| Crystal | Case | Theory | Remark | Result |
|---|---|---|---|---|
| SiO$_2$/Si(001) | regular Si-Si bond with added F (charge +1; 0.2 Å into the amorphous SiO2 from the interface; nearest its centre are F at 0.1 Å, Si at 1.7 Å and Si at 1.7 Å) in a stack | PBEsol on HSE06 geometries | atoms' shifts narrowly missed their lab check; one small model of the interface | initial-state Si 2p XPS shift produced by the defect at a single atomic site 3.0 Å from its center 0.44 eV; initial-state Si 2p XPS shift produced by the defect at a single atomic site 3.2 Å from its center 0.49 eV; initial-state O 1s XPS shift produced by the defect at a single atomic site 3.5 Å from its center 0.54 eV; initial-state Si 2p XPS shift produced by the defect at a single atomic site 3.5 Å from its center 0.67 eV; initial-state Si 2p XPS shift produced by the defect at a single atomic site 3.7 Å from its center 0.50 eV; initial-state Si 2p XPS shift produced by the defect at a single atomic site 3.9 Å from its center 0.42 eV |
| SiO$_2$ on (11$\bar{2}$0) 4H-SiC | O vacancy (charge 0; 3.1 Å into the amorphous SiO2 from the interface; nearest its centre are Si at 1.1 Å, Si at 1.5 Å and O at 1.8 Å) in a stack | PBEsol on HSE06 geometries | atoms' shifts narrowly missed their lab check; one small model of the interface | initial-state Si 2p XPS shift produced by the defect at a single atomic site 1.1 Å from its center -0.09 eV; initial-state Si 2p XPS shift produced by the defect at a single atomic site 1.5 Å from its center -0.15 eV; initial-state O 1s XPS shift produced by the defect at a single atomic site 1.8 Å from its center 0.00 eV; initial-state O 1s XPS shift produced by the defect at a single atomic site 2.4 Å from its center -0.03 eV; initial-state O 1s XPS shift produced by the defect at a single atomic site 2.5 Å from its center 0.04 eV; mean initial-state O 1s core-electron binding energy shift (ΔCEBE) induced by the defect on 2 atoms lying 2.6 Å from its centre -0.01 eV |
| ZrO$_2$/SiO$_2$/Si(001) | interstitial H (charge +1; 1.0 Å into the amorphous SiO2 from the Si/SiO2 interface at the channel's upper face; nearest its centre are H at 0.0 Å, O at 1.0 Å and O at 1.7 Å) in a stack | PBEsol on HSE06 geometries | atoms' shifts narrowly missed their lab check; one small model of the interface | initial-state Si 2p XPS shift produced by the defect at a single atomic site 3.9 Å from its center 0.37 eV; mean initial-state O 1s core-electron binding energy shift (ΔCEBE) induced by the defect on 2 atoms lying 3.9 Å from its centre 0.27 eV |